According to r²SCAN molecular dynamics, the recoil ejection of F from the surface of initially bare cubic TaN(100), then modified (added F: 5.2 per nm²) (kick along the outward normal to the F atom, which has 1 F-Ta bond to the surface and is outermost, 0.77 nm² cell at 0 K) (remark: not checked against measurements; the fragment may still share charge with the slab where its flight was stopped; r2SCAN probably overstates the slab's magnetism) has an estimated outward kinetic energy of the ejected F atom after a recoil of 6.21 eV of 0.22 eV.
At the r²SCAN molecular dynamics level, the recoil ejection of F from the surface of rearranged form of fluorinated rutile TiO2(110), with terminal F and bridging F (kick along the outward normal to the F atom, which has 1 F-Ti bond to the surface and is outermost, 1.15 nm² cell at 0 K) (remark: not checked against measurements) shows an estimated outward kinetic energy of the ejected F atom after a recoil of 6.419 eV of 0.05 eV, an estimated outward kinetic energy of the ejected F atom after a recoil of 6.772 eV of 0.44 eV and an estimated outward kinetic energy of the ejected F atom after a recoil of 8.36 eV of 2.04 eV.